DFT results

Crystal	Case	Method	Remark	ΔE_overall per atom removed [eV]
fluorinated β-phase Ga2O3(010) with 11.6 F per square nanometre	reaction Ga* + 3 F* + 2 Zn(C2H5)2(g) → Ga vacancy + GaF(C2H5)2(g) + 2 ZnF(C2H5)(g) at a top Ga atom (originally bonded to 3 F and 2 O), surface area of 1.37 nm² per cell	rev-vdW-DF2//r²SCAN+rVV10	r2SCAN+rVV10 missed its lab check on which materials etch; the surface is metastable, as it has a lower form	3.03